At the PBEsol level, a neutral vacant Pt site (site 2 of 3) in Yb3Pt4 (space group R-3) (28-atom cell, Yb-rich) shows a ΔEf of -0.40 eV.